Calculated properties

Within GGA-PBE, Cr$_{5}$RuB$_{4}$ (P4/m) is found to have a mass per unit volume of 7.28 g/cm³, an energy relative to the most stable decomposition products of 57 meV per atom, a cohesion energy of 5.62 eV per atom and a DOS(E$_{F}$) of 0.76 per eV per atom. CdI2-type VCl2 (P-3m1) was studied in r²SCAN+U, where its mass per unit volume equals 2.95 g/cm³ and its energy relative to the most stable decomposition products equals -225 meV per atom. When it is measured, the density is 3.09 g/cm³ (293 K). Y$_{2}$(OH)$_{3}$F$_{3}$ (P-6) was studied in r²SCAN+rVV10, where its mass per unit volume equals 4.26 g/cm³, its energy relative to the most stable decomposition products equals 2 meV per atom and its cohesion energy equals 5.48 eV per atom. Within r²SCAN, LaRhBi (F-43m) is found to have a mass per unit volume of 9.28 g/cm³, a cohesion energy of 4.70 eV per atom and a DOS(E$_{F}$) of 1.85 per eV per atom. Within r²SCAN, Fe$_{4}$Mo$_{7}$N$_{12}$ (P1) is found to have a mass per unit volume of 7.62 g/cm³, a cohesion energy of 5.48 eV per atom and a DOS(E$_{F}$) of 0.075 per eV per atom. KPdCrF$_{6}$ (F-43m) was studied in r²SCAN+U, where its mass per unit volume equals 3.85 g/cm³ and its energy relative to the most stable decomposition products equals 30 meV per atom. Within rev-vdW-DF2, rhombohedral tungsten disulfide is found to have a mass per unit volume of 7.62 g/cm³ and an energy relative to the most stable decomposition products of -892 meV per atom. In the lab, it shows a density of 7.73 g/cm³ (3R). Within r²SCAN+rVV10, calcium chloride iodide (P2$_{1}$/c) is found to have a mass per unit volume of 3.17 g/cm³, an energy relative to the most stable decomposition products of 29 meV per atom and a cohesion energy of 3.96 eV per atom. Within r²SCAN+D3, cubic potassium hexabromoplatinate(IV) is found to have a mass per unit volume of 4.65 g/cm³ and an energy relative to the most stable decomposition products of -87 meV per atom. In the lab, it shows a density of 4.66 g/cm³. Within r²SCAN, Ca$_{2}$PbSnTe$_{4}$ (P4/mmm) is found to have a mass per unit volume of 5.73 g/cm³, an energy relative to the most stable decomposition products of 9 meV per atom and a cohesion energy of 3.56 eV per atom. Pd$_{2}$CuSn (Fm-3m) was studied in r²SCAN, where its mass per unit volume equals 10.67 g/cm³, its energy relative to the most stable decomposition products equals 11 meV per atom, its cohesion energy equals 4.22 eV per atom and its DOS(E$_{F}$) equals 0.36 per eV per atom. As measured, Pd2CuSn (cabriite, Pmmm) has a density of 11.1 g/cm³. Within r²SCAN+U, PbV$_{3}$O$_{6}$(PO$_{4}$) (P1) is found to have a mass per unit volume of 4.16 g/cm³ and an energy relative to the most stable decomposition products of 17 meV per atom. HgPdF$_{4}$ (I4/mcm) was studied in r²SCAN, where its mass per unit volume equals 7.69 g/cm³, its energy relative to the most stable decomposition products equals 18 meV per atom and its cohesion energy equals 2.84 eV per atom. LiBr$_{3}$ (C2/m) was studied in r²SCAN+rVV10, where its mass per unit volume equals 3.85 g/cm³ and its cohesion energy equals 2.35 eV per atom. Within r²SCAN+rVV10, Cs$_{2}$Zn$_{2}$BeSe$_{4}$ (C222) is found to have a mass per unit volume of 4.92 g/cm³, an energy relative to the most stable decomposition products of 18 meV per atom and a cohesion energy of 3.28 eV per atom. Within r²SCAN, LiFe$_{4}$AlO$_{8}$ (C2/m) is found to have a mass per unit volume of 4.61 g/cm³ and a cohesion energy of 5.36 eV per atom.